{"compound": "K2SnGeF6", "space_group": "R3", "method": "rev-vdW-DF2", "E_f [eV/atom]": -2.56}
{"compound": "BrCl", "space_group": "Pbam, #55", "method": "r²SCAN+rVV10", "E_f [eV/atom]": -0.10}
{"compound": "Na2UF8", "space_group": "I4/mmm, #139", "method": "r²SCAN", "E_f [eV/atom]": -3.35}
{"compound": "Co4Al2O9", "space_group": "P-3c1, #165", "method": "r²SCAN+U", "E_f [eV/atom]": -1.90}